{"formula": "AlGa7Ge4O20", "sg": "P2", "xc": "LAK", "remark": "doubtful: it includes the strain energy of another functional's geometry", "energy of mixing from Ga2GeO5 and Al2GeO5 in the Pnnm structure [meV/atom]": 2.833}